First-principles data

formula & space group & functional & remark & result \\
\hline
Sr$_{3}$YIrO$_{6}$ & R$\bar{3}$c, No. 167 & r2SCAN & - & Fröhlich coupling constant α$_{h}$ 5.0; dimensionless Fröhlich coupling strength for conduction electrons 3.9 \\
Ag$_{2}$In$_{2}$GeO$_{6}$ & C2/m, No. 12 & r2SCAN & - & maximum phonon frequency 656 cm^-1; highest longitudinal-optic mode frequency at the Brillouin zone centre 656 cm^-1; mean phonon frequency 324 cm^-1; T$_{D}$ derived from the average phonon frequency 621 K; width of the largest phonon bandgap 8 cm^-1; zero-point energy 60.2 meV per atom \\
Ba$_{2}$BiVO$_{6}$ & Cmc2$_{1}$, No. 36 & r2SCAN & signs depend on the cell's orientation & electronic EO coefficient r$_{13}$^el 0.53 pm/V; electronic EO coefficient r$_{42}$^el 0.24 pm/V; electronic EO coefficient r$_{23}$^el 0.29 pm/V; electronic EO coefficient r$_{51}$^el 0.46 pm/V; electronic EO coefficient r$_{33}$^el -0.53 pm/V \\
NaPd3O4 & Pm-3n & r2SCAN & - & theoretical VBM–CBM gap 0.00 eV \\